First-principles data

ωB97M-V//ωB97X-D3(BJ) run on gaseous Hf(OtBu)2, name: bis(tert-butoxo)hafnium (remark: not checked against measurements) finished: vertical ionization energy = 6.43 eV, AIE = 6.04 eV, adiabatic EA = 0.15 eV, anion VDE = 0.36 eV
r²SCAN-D4//ωB97X-D3(BJ) run on gaseous TeI, name: tellurium monoiodide (remark: not checked against measurements) finished: vertical ionization energy = 8.29 eV, AIE = 8.32 eV, adiabatic EA = 2.27 eV
B2GP-PLYP-D3(BJ)//ωB97X-D3(BJ) run on gaseous AuMe(NH3), name: ammine(methyl)gold (remark: not checked against measurements) finished: vertical ionization energy = 8.55 eV, AIE = 8.44 eV
B2GP-PLYP-D3(BJ)//ωB97X-D3(BJ) run on gaseous Li(O2CH), name: (formato)lithium (remark: not checked against measurements) finished: vertical ionization energy = 10.65 eV, AIE (cation rearranges) = 9.37 eV